First-principles data

Within rev-vdW-DF2, atomic Br adsorbed on Si-terminated C54-TiSi2(111) is found to have a ΔZPE_ads of 0.02 eV, a net QTAIM charge on the adsorbate of -0.56 e, an adsorption-induced work function change at a coverage of one adsorbate per 1.36 nm² of 0.11 eV and a wavenumber of the stiffest harmonic adsorbate mode of 141 1/cm.

Within DLPNO-CCSD(T)/CBS//B3LYP-D4 plus ωB97M-V/SMD solvation with no outer waters and a literature proton hydration energy, the acid dissociation [Hf(C6H4O2)(OH)2(H2O)2] ⇌ [Hf(C6H4O2)(OH)3(H2O)]⁻ + H⁺ in water (ligand, in any protonation state: catecholate) (remark: the same calculation in ωB97M-V/SMD missed its lab check; the method's mean absolute error on like measurements is 4.4 log units) is found to have an acid ionization constant (pK_a) at 25 °C of 6.0.

the activated complex through which SiCl4 and Zn(C2H5)2 exchange ligands in the gas phase to form SiCl3CH2CH3 and Zn(C2H5)Cl (singlet pathway) was studied in ωB97X-D3(BJ), where its imaginary frequency magnitude equals 203 1/cm, its length of the additional Cl-Zn bond between the two reactants equals 2.68 Å, its Mayer bond order of the additional Cl–Zn bond between the two reactants equals 0.21, its length of the additional Si-Zn bond between the two reactants equals 2.74 Å, its Mayer bond order of the additional Si–Zn bond between the two reactants equals 0.13 and its net Hirshfeld charge on the first reactant moiety equals -0.08 e.

Bis(ethylcyclopentadienyl)ruthenium adsorbed on a full inhibitor layer of butylphosphonic acid (bound by BuPO3H2 + OH* → PC4H10O3* + H2O; 3.4 per nm²) on amorphous SiO2 with 4.1 OH per 100 Å² of surface (supercell area of 1.45 nm²) was studied in transition-state theory on rev-vdW-DF2//r²SCAN+rVV10 (remark: not checked against measurements; one patch of a glass that a learned potential made; the slab has a lower form; with estimated vibrations), where its Arrhenius E_des for intact molecular desorption at 250 °C equals 0.60 eV, its log10 of the rate constant for non-dissociative desorption in s⁻¹ at 150 °C equals 11.1 and its log10 of the rate constant for non-dissociative desorption in s⁻¹ at 250 °C equals 12.5.

B on Si's site next to a vacancy of Si in diamond cubic Si (Fd-3m) (charge 0, Cs symmetry) was studied in HSE06 at r²SCAN's lattice, where its B–Si separation averaged over 3 neighbours of the defect's boron atom (64-site supercell, single-k-point sampling) equals 2.041 Å.

Within r²SCAN + Landauer transport, Co solute at the Σ13(510)[001] symmetric tilt grain boundary of fcc Cu (on Cu sites, solute coverage 3.07 atoms/nm²) (remark: this method missed its lab check on pure metals' clean boundaries; the functionals differ widely on the added resistance; what a magnetic solute adds depends strongly on the functional; may not be converged) is found to have a solute contribution to the specific grain boundary resistance of 0.022 fΩ m², an AR of 0.134 fΩ m², a mean reflection coefficient for electrons of 13.2 % and a Landauer conductance per unit area of 0.9806 ×10¹⁵ S/m².

A C–N defect pair (C_i–N_i) in 4H-SiC (4H polytype, charge +1, on the Si site with 4 C at 1.89 to 1.90 Å and the C site with 4 Si at 1.88 to 1.90 Å, atom: C with 2 C at 1.34 to 1.42 Å and 1 Si at 1.71 Å, part of the defect) was studied in DFT (r2SCAN), where its ground-state q_Bader(C) equals -0.80 e.

Within DFT-PBEsol, Zn-Hf co-doped wurtzite AlN with 25% Zn and 25% Hf on the cation sites (fully relaxed, single Al24Zn12Hf12N48 SQS) is found to have an ε⊥(0) relative to c at fixed strain of 10.98 and a c-axis static dielectric constant, strain-clamped of 18.36.